Simulation summary

formula & system & functional & remark & diagonal component of the surface stress tensor along the 10.08 Å cell edge (tension positive) [N/m] & surface stress perpendicular to the 10.08 Å cell edge (tensile positive) [N/m] & magnitude of the surface stress f$_{xy}$ (x along the 10.08 Å cell edge) [N/m] \\
\hline
freestanding (112)-oriented tetragonal HfO$_{2}$ (P42/nmc) thin film with a thickness of 8 cation layers & Miller indices refer to a 3.6 × 3.6 × 5.2 Å cell, 2×1 supercell, clean surfaces & r2SCAN+rVV10 & not checked against measurements; it may have no barrier to the lower form; only metastable & -2.41 & 6.64 & 0.06 \\